Simulation summary

LaCmV2O8 [I-4m2]
functional: DFT (r2SCAN)
local magnetic moment on Cm: 6.48 μ_B

NaRa3PdO6 [R-3c]
functional: DFT (r2SCAN)
on-site magnetic moment m_Pd: 0.26 μ_B
on-site magnetic moment m_O: 0.11 μ_B

SnMnSe4 [C2/m]
functional: r2SCAN+rVV10
on-site magnetic moment m_Mn: 3.35 μ_B

natrochalcite-type Ni2NaH3S2O10
functional: r2SCAN+U
on-site magnetic moment m_Ni: 1.71 μ_B

SrVO5P [C2/c]
functional: r2SCAN+U
on-site magnetic moment m_V: 1.49 μ_B

NaZnBe2F8 [C2/m]
functional: DFT (r2SCAN)
on-site magnetic moment m_Zn: 0.18 μ_B

Y4TiCo5 [P4/mmm]
functional: DFT (r2SCAN)
on-site magnetic moment m_Ti: -0.71 μ_B

CmTiO4 [P2/c]
functional: DFT (r2SCAN)
local magnetic moment on Cm: 5.89 μ_B
on-site magnetic moment m_Ti: 0.05 μ_B

V8TaHf3 [P3m1]
functional: DFT (r2SCAN)
on-site magnetic moment m_Ta: -0.07 μ_B

CrFeCoO4 [P4_1]
functional: r2SCAN+U
on-site magnetic moment m_Co: 2.54 μ_B
on-site magnetic moment m_Fe: -3.74 μ_B
on-site magnetic moment m_Cr: 2.36 μ_B

Y12Co6Ga [Im-3]
functional: DFT (r2SCAN)
on-site magnetic moment m_Y: -0.13 μ_B
on-site magnetic moment m_Co: 1.02 μ_B

CoFeV6 [P4/mmm]
functional: DFT (r2SCAN)
on-site magnetic moment m_Fe: 1.82 μ_B
on-site magnetic moment m_Co: -0.60 μ_B

Np2RhCs2Se6 [P-1]
functional: r2SCAN+rVV10
on-site magnetic moment m_Rh: 0.05 μ_B
on-site magnetic moment m_Np: 3.39 μ_B

NiRhPt14 [Amm2]
functional: DFT (r2SCAN)
on-site magnetic moment m_Ni: 1.20 μ_B
on-site magnetic moment m_Rh: 1.02 μ_B

RuCoTe4 [P2_1/c]
functional: DFT (r2SCAN)
on-site magnetic moment m_Co: 1.18 μ_B
on-site magnetic moment m_Ru: -0.06 μ_B

CoMn [Pm-3m]
functional: DFT (r2SCAN)
on-site magnetic moment m_Mn: 3.02 μ_B
on-site magnetic moment m_Co: 1.15 μ_B